compound & case & method & remark & stable charge state at the VBM of amorphous InGaZn$_4$O$_7$ [e] & thermodynamically stable charge state for E$_F$ at the a-InGaZn$_4$O$_7$ CBM [e] \\
\hline
S-decorated O vacancy near the interface of amorphous Al$_2$O$_3$ on amorphous InGaZn$_4$O$_7$ & at a depth of 0.2 Å in amorphous Al$_2$O$_3$ from interface 1 & TASK & one site in one model; shallow levels aren't counted; includes a wider rearrangement of the stack & 4 & 0.00 \\